Computed values

## Y(NH$_3$)(BH$_4$)$_3$ in Cmc2$_1$, No. 36
DFT-HSE06 results
calculated least direct gap: 6.19 eV
calculated band gap with spin-orbit coupling: 5.94 eV